Calculated properties

Ti2Tl (I4/mmm)
functional: r²SCAN
density ρ: 8.913 g cm⁻³
average nearest-neighbor distance: 2.854 Å
unit-cell parameter a: 3.384 Å
c-axis lattice parameter: 9.767 Å
⟨d⟩ from the Ti site to its 9 NNs: 2.909 Å